First-principles data

Calculations on La₇YO₁₂ in #6 (P = 12 GPa) with WC yield a calculated band gap of 2.10 eV.
Calculations on ReFe₂Al in #216 (at the lattice parameters of MnFe₂Al) with r2SCAN-L yield a calculated band gap of 0.00 eV.
Calculations on Sc₂Sb₂Se₃Te₃ in #6 (P = 4 GPa) with DFT-HSE06 yield a calculated band gap of 0.55 eV.
With DFT-r2SCAN, we obtain for NiAu in R-3m (on the lattice of PdAu) a calculated band gap of 0.00 eV.
Calculations on Mg₂SSe in #15 with DFT-PBEsol yield a calculated band gap of 2.12 eV.
With evGW0@PBEsol, we obtain for RbCN₅O₂ in #9 a calculated band gap of 6.85 eV.
With N12-SX, we obtain for KNiRhCl6 in P-31c a calculated band gap of 3.76 eV.
Calculations on BaCaAl₄O₈ in #6 (-0.75% (100) biaxial strain) with HSE12 yield a calculated band gap of 6.55 eV.
With DFT-r2SCAN, we obtain for MgRh₂S₄ in #227 a calculated band gap of 1.23 eV.
Calculations on rutile-type PdF2 in P42/mnm (started as rutile) with DFT-HSE06 yield a calculated band gap of 0.00 eV.
Calculations on Sc₃Ga₂N₅ in #119 with DFT-HSE06 yield a calculated band gap of 3.22 eV.
Calculations on AsCl₅ in #12 (P = 2 GPa) with evGW0@r2SCAN yield a calculated band gap of 3.33 eV.